Within transition-state theory on HSE06-D3(BJ)//r2SCAN+rVV10, the reaction O-H* + GaEt3 → O-GaEt2* + C2H6 (first ligand exchange) on α-cristobalite SiO₂(101) terminated by 4.9 non-geminal single silanol groups per nm² (slab model with a 1.63 nm² lateral cell) (remark: r2SCAN+rVV10 missed its lab check on barriers) is found to have a log10 of the rate constant of crossing the barrier in s⁻¹ (from the adsorbed state, 100 °C) of 3.8, a log10 of the rate constant of crossing the barrier in s⁻¹ (from the adsorbed state, 200 °C) of 5.7, a log10 of the rate constant of crossing the barrier in s⁻¹ (from the adsorbed state, 300 °C) of 7.0 and a log10 of the rate constant of crossing the barrier in s⁻¹ (from the adsorbed state, 400 °C) of 7.8.
Within transition-state theory on ωB97M-V//r2SCAN+rVV10, the reaction Si2H6(g) + H* → SiH3* + SiH4(g) (exchange with a surface group; the molecule's Si atom gives one of its own H atoms to the leaving group, and takes the surface's) at a surface Si atom on H-covered Si(001)-2×1, strained by +1.5% in its plane (2.44 nm² cell) (remark: not checked against measurements) is found to have a log10 of the rate constant of crossing the barrier in s⁻¹ (from the adsorbed state, 800 °C) of 3.7 and a log10 of the rate constant of crossing the barrier in s⁻¹ (from the adsorbed state, 1000 °C) of 5.1.
The reaction CH3* + H* → CH4(g) (recombinative desorption) at two neighbouring rebonded atoms at a step's foot (Si-CH3 and Ge-H) on otherwise Cl-passivated Si(001)-2×1 surface with rebonded SB steps (slab model with a 4.73 nm² lateral cell) was studied in transition-state theory on HSE06-D3(BJ)//r2SCAN+rVV10 with a ωB97M-V cluster correction (remark: r2SCAN+rVV10 missed its lab check on barriers), where its log10 of the rate constant of crossing the barrier in s⁻¹ (400 °C) equals -8.3, its log10 of the rate constant of crossing the barrier in s⁻¹ (600 °C) equals -3.3, its log10 of the rate constant of crossing the barrier in s⁻¹ (800 °C) equals -0.2 and its log10 of the rate constant of crossing the barrier in s⁻¹ (1000 °C) equals 2.0.